Computed values

4H-silicon carbide, F_{i}–Si_{C}, on the hexagonal site of C, net spin 0 μB at charge +1 and 1 μB at charge 0, in a metastable form at charge +1 | DD-r2SCAN (remark: one charge is never the lowest (negative U); one vibration describes it poorly; such values missed their lab check) | mean number of phonons emitted (Huang–Rhys factor) on relaxing in charge state +1 from the charge 0 geometry 51 | effective mode energy in charge state +1, one-dimensional +1/0 configuration coordinate 29 meV | effective mode energy in charge state 0, one-dimensional +1/0 configuration coordinate 42 meV | full width at half maximum of the emission band at 0 K for hole capture at charge 0 0.29 eV
α-quartz germania in P3121, Y_{Ge}, net spin 1 μB at charge 0 and 0 μB at charge -1 | DD-r2SCAN (remark: the same atoms are lower as another defect; one vibration describes it poorly; such values missed their lab check) | mean number of phonons emitted (Huang–Rhys factor) on relaxing in charge state 0 from the charge -1 geometry 77 | effective mode energy in charge state 0, one-dimensional 0/-1 configuration coordinate 17 meV | mean number of phonons emitted (Huang–Rhys factor) on relaxing in charge state -1 from the charge 0 geometry 94 | effective mode energy in charge state -1, one-dimensional 0/-1 configuration coordinate 21 meV | PL FWHM (0 K, electron capture, initial charge 0) 0.47 eV | full width at half maximum of the emission band at 0 K for hole capture at charge -1 0.46 eV